Calculated properties

* SiC (silicon carbide) (P6$_3$/mmc, No. 194), (10-10) face, 7.4 Å thick layer: LDA near-Fermi-level density of states (DOS, window half-width ≈ 0.2 eV) 0.401 states/eV per atom
* FeB (iron monoboride), (001) surface slab, thickness ~8 Å, Mn replacing the outermost Fe atoms: revPBE near-Fermi-level density of states (DOS, window half-width ≈ 0.2 eV) 0.602 states/eV per atom, degree of spin polarisation around E$_F$ -41.55 %, maximum spin magnetic moment on a single atom 2.608 μB
* IrCoNiSi$_6$ (I4mm, No. 107), (100) face, 3.9 Å thick layer: revPBE near-Fermi-level density of states (DOS, window half-width ≈ 0.2 eV) 0.411 states/eV per atom
* VPBr (P3m1, No. 156): LDA near-Fermi-level density of states (DOS, window half-width ≈ 0.2 eV) 0.795 states/eV per atom, mean carrier speed at the Fermi energy 1.611 10⁵ m/s, degree of spin polarisation around E$_F$ 70.24 %, maximum spin magnetic moment on a single atom 0.872 μB
* RhPd, (110) surface slab, t$_{film}$ ≈ 8 Å, surface ∥ parent {100}_cubic, outermost Pd → Fe: WC near-Fermi-level density of states (DOS, window half-width ≈ 0.2 eV) 1.332 states/eV per atom, degree of spin polarisation around E$_F$ 15.56 %, maximum spin magnetic moment on a single atom 3.256 μB
* Zr$_2$Ag, (001) surface slab, ~12 Å thick: WC near-Fermi-level density of states (DOS, window half-width ≈ 0.2 eV) 1.252 states/eV per atom
* SrCd (Pm-3m, No. 221): LDA (VWN) near-Fermi-level density of states (DOS, window half-width ≈ 0.2 eV) 0.709 states/eV per atom, mean carrier speed at the Fermi energy 5.652 10⁵ m/s
* TaMoN (P4/nmm, No. 129): GGA-PBEsol near-Fermi-level density of states (DOS, window half-width ≈ 0.2 eV) 0.251 states/eV per atom
* TiW$_4$ (C2/m, No. 12): AM05 near-Fermi-level density of states (DOS, window half-width ≈ 0.2 eV) 0.631 states/eV per atom
* LiAg2Cd (Fm-3m), (110) surface, 4.6 Å film: GGA-PBE (remark: doubtful) near-Fermi-level density of states (DOS, window half-width ≈ 0.2 eV) 0.376 states/eV per atom
* Pd2Si (P-62m), (10-10) surface, 11.2 Å film: GGA-PBEsol near-Fermi-level density of states (DOS, window half-width ≈ 0.2 eV) 0.269 states/eV per atom
* PtPdSi$_2$ (Pmn2$_1$, No. 31), (100) face, 7.1 Å thick layer: GGA-PBE near-Fermi-level density of states (DOS, window half-width ≈ 0.2 eV) 0.393 states/eV per atom